PBEsol on r²SCAN geometries predicts that Au on Ta's site in amorphous Ru50Ta50 (mean over sites) (remark: the same calculation in r2SCAN missed its lab check; a learned potential made the glass; only 2 sites gave a value; sites were chosen for an easy hop of the host's atom) has an Ea(vacancy hop) − Ea(Ta self-hop), from barrier difference minus vacancy binding of -0.06 eV.
PBEsol on r²SCAN geometries predicts that substitutional sodium on an tantalum site in a-TaC (mean value over the sites sampled) (remark: not checked against measurements; a learned potential made the glass; some hops end in hardly any well; some hops differ from the host atom's; only 2 sites gave a value; sites were chosen for an easy hop of the host's atom) has an Ea(vacancy hop) − Ea(Ta self-hop), from barrier difference minus vacancy binding of -1.29 eV.
DFT (r2SCAN) predicts that substitutional ruthenium on an tantalum site in a-Ta50N32O18 (mean value over the sites sampled) (remark: not checked against measurements; a learned potential made the glass; the electronic state varies in some hops; some hops differ from the host atom's; sites were chosen for an easy hop of the host's atom) has an Ea(vacancy hop) − Ea(Ta self-hop), from barrier difference minus vacancy binding of 0.63 eV.
RPBE on r²SCAN geometries gives Sn on Ta's site in amorphous Cu50Ta50 (mean over sites) (remark: the same calculation in r2SCAN missed its lab check; a learned potential made the glass; only 2 sites gave a value; sites were chosen for an easy hop of the host's atom) an Ea(vacancy hop) − Ea(Ta self-hop), from barrier difference minus vacancy binding of -0.53 eV.
DFT (r2SCAN) predicts that Pd on Ta's site in amorphous TaN (mean over sites) (remark: not checked against measurements; a learned potential made the glass; some hops differ from the host atom's; some hops end in hardly any well; only 2 sites gave a value; sites were chosen for an easy hop of the host's atom) has an Ea(vacancy hop) − Ea(Ta self-hop), from barrier difference minus vacancy binding of -1.83 eV.
PBEsol on r²SCAN geometries predicts that substitutional ruthenium on an tantalum site in a-Ni50Ta50 (mean value over the sites sampled) (remark: the same calculation in r2SCAN missed its lab check; a learned potential made the glass; only 2 sites gave a value; sites were chosen for an easy hop of the host's atom) has an Ea(vacancy hop) − Ea(Ta self-hop), from barrier difference minus vacancy binding of 1.07 eV.
RPBE on r²SCAN geometries gives substitutional iridium on an tantalum site in a-Ta50N32O18 (mean value over the sites sampled) (remark: not checked against measurements; a learned potential made the glass; some hops end in hardly any well; some hops differ from the host atom's; other atoms move most in some hops; sites were chosen for an easy hop of the host's atom) an Ea(vacancy hop) − Ea(Ta self-hop), from barrier difference minus vacancy binding of 0.25 eV.
PBEsol on r²SCAN geometries predicts that substitutional tin on an tantalum site in a-Ru50Ta50 (mean value over the sites sampled) (remark: the same calculation in r2SCAN missed its lab check; a learned potential made the glass; only 2 sites gave a value; sites were chosen for an easy hop of the host's atom) has an Ea(vacancy hop) − Ea(Ta self-hop), from barrier difference minus vacancy binding of -0.77 eV.
RPBE on r²SCAN geometries gives Li on Ta's site in amorphous Ru50Ta50 (mean over sites) (remark: the same calculation in r2SCAN missed its lab check; a learned potential made the glass; only 2 sites gave a value; sites were chosen for an easy hop of the host's atom) an Ea(vacancy hop) − Ea(Ta self-hop), from barrier difference minus vacancy binding of -0.64 eV.
DFT (r2SCAN) predicts that substitutional silicon on an tantalum site in a-Cu50Ta50 (mean value over the sites sampled) (remark: this method missed its lab check; a learned potential made the glass; only 1 site gave a value; sites were chosen for an easy hop of the host's atom) has an Ea(vacancy hop) − Ea(Ta self-hop), from barrier difference minus vacancy binding of 0.26 eV.
DFT (r2SCAN) gives substitutional copper on an tantalum site in a-TaB2 (mean value over the sites sampled) (remark: not checked against measurements; a learned potential made the glass; some hops end in hardly any well; some hops differ from the host atom's; sites were chosen for an easy hop of the host's atom) an Ea(vacancy hop) − Ea(Ta self-hop), from barrier difference minus vacancy binding of -1.47 eV.
RPBE on r²SCAN geometries gives substitutional gold on an tantalum site in a-TaC (mean value over the sites sampled) (remark: not checked against measurements; a learned potential made the glass; some hops end in hardly any well; some hops differ from the host atom's; other atoms move most in some hops; some hops don't start from their lowest state; only 2 sites gave a value; sites were chosen for an easy hop of the host's atom) an Ea(vacancy hop) − Ea(Ta self-hop), from barrier difference minus vacancy binding of -1.88 eV.
PBEsol on r²SCAN geometries gives substitutional boron on an tantalum site in a-Ru50Ta50 (mean value over the sites sampled) (remark: the same calculation in r2SCAN missed its lab check; a learned potential made the glass; some hops differ from the host atom's; only 1 site gave a value; sites were chosen for an easy hop of the host's atom) an Ea(vacancy hop) − Ea(Ta self-hop), from barrier difference minus vacancy binding of -0.48 eV.
RPBE on r²SCAN geometries gives substitutional bismuth on an tantalum site in a-TaN (mean value over the sites sampled) (remark: not checked against measurements; a learned potential made the glass; some hops end in hardly any well; some hops differ from the host atom's; only 1 site gave a value; sites were chosen for an easy hop of the host's atom) an Ea(vacancy hop) − Ea(Ta self-hop), from barrier difference minus vacancy binding of -1.63 eV.
PBEsol on r²SCAN geometries predicts that substitutional silver on an tantalum site in a-Ru50Ta50 (mean value over the sites sampled) (remark: the same calculation in r2SCAN missed its lab check; a learned potential made the glass; only 2 sites gave a value; sites were chosen for an easy hop of the host's atom) has an Ea(vacancy hop) − Ea(Ta self-hop), from barrier difference minus vacancy binding of -0.18 eV.
DFT (r2SCAN) gives substitutional iridium on an tantalum site in a-Ni50Ta50 (mean value over the sites sampled) (remark: this method missed its lab check; a learned potential made the glass; only 2 sites gave a value; sites were chosen for an easy hop of the host's atom) an Ea(vacancy hop) − Ea(Ta self-hop), from barrier difference minus vacancy binding of 1.19 eV.
RPBE on r²SCAN geometries predicts that substitutional silver on an tantalum site in a-Cu50Ta50 (mean value over the sites sampled) (remark: the same calculation in r2SCAN missed its lab check; a learned potential made the glass; only 2 sites gave a value; sites were chosen for an easy hop of the host's atom) has an Ea(vacancy hop) − Ea(Ta self-hop), from barrier difference minus vacancy binding of -0.33 eV.
PBEsol on r²SCAN geometries gives substitutional molybdenum on an tantalum site in a-TaN (mean value over the sites sampled) (remark: not checked against measurements; a learned potential made the glass; other atoms move most in some hops; some hops don't start from their lowest state; the electronic state varies in some hops; some hops differ from the host atom's; sites were chosen for an easy hop of the host's atom) an Ea(vacancy hop) − Ea(Ta self-hop), from barrier difference minus vacancy binding of -0.19 eV.
RPBE on r²SCAN geometries predicts that W on Ta's site in amorphous Ni50Ta50 (mean over sites) (remark: the same calculation in r2SCAN missed its lab check; a learned potential made the glass; only 2 sites gave a value; sites were chosen for an easy hop of the host's atom) has an Ea(vacancy hop) − Ea(Ta self-hop), from barrier difference minus vacancy binding of 0.70 eV.
PBEsol on r²SCAN geometries predicts that substitutional silver on an tantalum site in a-TaC (mean value over the sites sampled) (remark: not checked against measurements; a learned potential made the glass; some hops differ from the host atom's; other atoms move most in some hops; some hops don't start from their lowest state; only 2 sites gave a value; sites were chosen for an easy hop of the host's atom) has an Ea(vacancy hop) − Ea(Ta self-hop), from barrier difference minus vacancy binding of -1.13 eV.
PBEsol on r²SCAN geometries gives substitutional molybdenum on an tantalum site in a-Cu50Ta50 (mean value over the sites sampled) (remark: the same calculation in r2SCAN missed its lab check; a learned potential made the glass; some hops don't start from their lowest state; only 2 sites gave a value; sites were chosen for an easy hop of the host's atom) an Ea(vacancy hop) − Ea(Ta self-hop), from barrier difference minus vacancy binding of 0.61 eV.
DFT (r2SCAN) gives Au on Ta's site in amorphous Ta50N32O18 (mean over sites) (remark: not checked against measurements; a learned potential made the glass; only 1 site gave a value; sites were chosen for an easy hop of the host's atom) an Ea(vacancy hop) − Ea(Ta self-hop), from barrier difference minus vacancy binding of 0.17 eV.